DFT results

According to DFT (r2SCAN), a Ga atom (bonded to 4 O at 1.81 to 1.91 Å) (the highest in coupling of 3 such) in amorphous InGaZnO4 of low density (4.75 g/cm³) (defect-free, quenched sample 6) (remark: such values missed their lab check; a learned potential made the glass) has a C_Q(⁷¹Ga) of 17.9 MHz and an electric field gradient asymmetry parameter of 0.73.